First-principles data

SevenNet-l3i5 (machine-learned potential) predicts that Ag4 In1 Sc5 [P4/mmm] ((001) biaxial strain, ε = +2.25%) has a volume of 21.2 Å³/atom.

TM predicts that Fe1 Lu1 O6 Sr2 [Fm3̄m] (remark: not the ground state) has a mean electron effective mass of 0.69 m_e.

DFT (PBEsol) predicts that HfZrTi2Si8 [Pm] (-1.6% biaxial strain in the (100) plane) has a density of states within about 0.4 eV of the Fermi level of 0.280 states/eV per atom, an energy relative to the unstrained cell of 6.529 meV/atom and a mean in-plane stress, positive in tension of -4.330 GPa.

rSCAN gives Mg2NbO3 [P-3m1] a volume of 9.6 Å³/atom.

PET-OMAD-S (machine-learned potential) gives Rh1 Ru6 [R3̄m] (remark: without LO-TO splitting) a highest zone-center phonon frequency of 231 cm-1.

rSCAN gives S2 Se2 Sn1 Zr1 [P4̄] a calculated band gap of 1.35 eV.

SevenNet-l3i5+D3(BJ) (machine-learned potential) gives C24 Cl16 N2 [P2₁/c] a volume of 17.7 Å³/atom.

DFT-LDA predicts that K2 O1 [Pnma] has a calculated band gap of 2.70 eV.

hybrid DFT (HSE06) predicts that Mn1 V7 [I4/mmm] has a volume of 12.6 Å³/atom.

r2SCAN+D3(BJ) predicts that TiNbSnS6 [P-31c] (on the lattice of HfNbSnS6) has a mean distance to the nearest neighbour of 2.482 Å and a mean distance from the Ti site to its 6 nearest neighbours of 2.465 Å.

DFT (PBEsol) predicts that Co4 Ir1 Ni3 [P3m1] (remark: without LO-TO splitting) has a highest zone-center phonon frequency of 299 cm-1.

DFT (PBEsol) gives As3 B2 Ga1 [P6₃mc] a density of states within about 0.4 eV of the Fermi level of 0.110 states/eV per atom.

MACE-MPA-0 (machine-learned potential) gives C3 Nb2 Ru2 [C2/m] a formation energy of -0.14 eV/atom.

DFT (PBEsol) predicts that As8 Ge1 Mg4 Sn3 [P1] has a mean electron effective mass of 0.06 m_e.

DFT (PBEsol) gives α-B2O3 [P3121] (-3% uniaxial strain along [0001]) a mean electron effective mass of 1.66 m_e.

DFT (PBEsol) predicts that Cd1 Cl6 Sn1 [R3̄] (same cell size and shape as CdRhCl₆) has an onset of strong absorption (10 per μm) of 2.939 eV, a reflectance at 589 nm of 16.93 %, a refractive index at 589 nm of 2.398, an extinction coefficient at 589 nm of 0.009, a refractive index at 193 nm of 2.763 and an extinction coefficient at 193 nm of 0.866.

hybrid DFT (HSE06) gives Pt2Zn4GaSi [P-6m2] a calculated band gap of 0.00 eV.

PET-OMat-S+D3(BJ) (machine-learned potential) gives C7H4BrNS [P21] (at 3 GPa) a volume of 10.6 Å³/atom.

DFT-LDA predicts that ordered MgSe₀.₅S₀.₅ [P4̄m2] (-3% [100] uniaxial strain, lateral dimensions fixed) has an energy relative to the unstrained cell of 5.984 meV/atom and a uniaxial stress, positive in tension of -2.702 GPa.

MEAM (force field) gives Co1 Pd5 [R32] ((0001) biaxial strain, ε = -1%) a volume of 13.8 Å³/atom.

DFT (r2SCAN) predicts that Pd5Ni [C2/m] has a net magnetic moment of 0.47 μB/atom.

DFT (r2SCAN) gives Cu2 Hf5 Pt2 Zr3 [Cm] (pressure: 6 GPa) a density of states within about 0.4 eV of the Fermi level of 0.609 states/eV per atom.

r2SCAN+rVV10 predicts that Pb2CdO2I2 [C2/m] has a bulk modulus of 33 GPa.

TASK gives W4Mo3 [I4/mmm] (+2% uniaxial strain along [110], other dimensions held) (remark: doubtful) a density of states within about 0.2 eV of the Fermi level of 0.419 states/eV per atom.